Task: estimate the r2SCAN+rVV10 result for ZrAt2Cl in Cmcm.
Answer: total DOS at the Fermi energy calculated with SOC 0.26 per eV per atom

Task: estimate the DFT (r2SCAN) result for YAgAu in I4mm, no. 107.
Answer: total DOS at the Fermi energy calculated with SOC 0.36 per eV per atom